EAM (force field) run on Ti₂Pt (space group I4/mmm) finished: G_Hill = 29.05 GPa, Hill-averaged Young's modulus = 81.80 GPa, C11 = 154.7 GPa, C12 = 139.2 GPa, C13 = 149.0 GPa, C33 = 158.1 GPa
PET-OMAD-S (machine-learned potential) run on Ir3Rh3Sn2 (space group R-3m), 1 + 1 superlattice finished: G_Hill = 105.4 GPa, Hill-averaged Young's modulus = 278.4 GPa, Voigt-Reuss-Hill Poisson ratio ν_VRH = 0.321, longitudinal wave speed cL in a polycrystal = 5.081 km s⁻¹, transverse elastic wave velocity in the polycrystal = 2.608 km s⁻¹, elastic Debye temperature θD = 352.3 K